VSn4S9Se (space group P3m1, trigonal) was studied in PBE+D3(BJ), where its density of states within about 0.4 eV of the Fermi level equals 0.188 states/eV per atom, its spin polarisation near the Fermi level equals 77.18 % and its largest spin moment on one atom equals 1.230 μB.

Zr2NbN3 (space group Immm, orthorhombic) was studied in PW91, where its density of states within about 0.4 eV of the Fermi level equals 0.377 states/eV per atom.

Within GGA-PBEsol, W3MoGeSi7 (space group Imm2, orthorhombic) (ε_biax = +2.4% in the (001) plane) is found to have a density of states within about 0.4 eV of the Fermi level of 0.140 states/eV per atom and a mean in-plane stress, positive in tension of 11.14 GPa.

Pb3HfNb2O9 (space group Cmmm, orthorhombic) was studied in WC, where its density of states within about 0.4 eV of the Fermi level equals 0.304 states/eV per atom.

Within WC, HfMo2N3 (space group P-3m1, trigonal) is found to have a density of states within about 0.4 eV of the Fermi level of 0.359 states/eV per atom.

Within vdW-DF, NbW3S2Se6 (space group P3m1, trigonal) (ε_biax = +1.2% in the (0001) plane) is found to have a density of states within about 0.4 eV of the Fermi level of 0.226 states/eV per atom.

Within GGA-PBEsol, TaPO (space group P2_1/c, monoclinic) is found to have a density of states within about 0.4 eV of the Fermi level of 0.379 states/eV per atom.

Within GGA-PBE, YPb2 (space group Cmce, orthorhombic) is found to have a density of states within about 0.4 eV of the Fermi level of 0.665 states/eV per atom.

NbWCN (space group P3m1) (+2.4% biaxial strain in the (0001) plane, other dimensions held) was studied in GGA-PBE, where its density of states within about 0.4 eV of the Fermi level equals 0.427 states/eV per atom and its mean in-plane stress, positive in tension equals 16.06 GPa.

Within r²SCAN, Hf2WMoSi8 (space group Cmm2, orthorhombic) (keeping the Ta2WMoSi8 lattice) is found to have a density of states within about 0.4 eV of the Fermi level of 0.346 states/eV per atom.

Within GGA-PBE, Nb2CN (space group Cmmm, orthorhombic) (ordered P4/mmm structure) is found to have a density of states within about 0.4 eV of the Fermi level of 0.419 states/eV per atom.

Within GGA-PBEsol, ordered W0.5Mo0.5N (space group Cc, monoclinic) (-3% biaxial (001) strain at constant perpendicular cell length) is found to have a density of states within about 0.4 eV of the Fermi level of 0.408 states/eV per atom, an energy relative to the unstrained cell of 49.65 meV/atom and a mean in-plane stress, positive in tension of -27.75 GPa.

Within GGA-PBEsol, YHfCo11 (space group Imm2) (+1.12% shear strain between [001] and [010]) is found to have a density of states within about 0.4 eV of the Fermi level of 1.224 states/eV per atom, a spin polarisation near the Fermi level of -55.12 %, a largest spin moment on one atom of 1.620 μB, an energy relative to the unstrained cell of 0.255 meV/atom and a shear stress of 0.590 GPa.

Within GGA-PBE, ZrWB4 (space group P-6m2, hexagonal) ([1-100]–[0001] shear strain: +5.4%) is found to have a density of states within about 0.4 eV of the Fermi level of 0.191 states/eV per atom, an energy relative to the unstrained cell of 17.43 meV/atom and a shear stress of 9.757 GPa.

ZrTaCu2 (space group P4mm, tetragonal) was studied in r²SCAN, where its density of states within about 0.4 eV of the Fermi level equals 0.828 states/eV per atom.

Ta3Nb3CN5 (space group P4mm, tetragonal) was studied in AM05, where its density of states within about 0.4 eV of the Fermi level equals 0.395 states/eV per atom.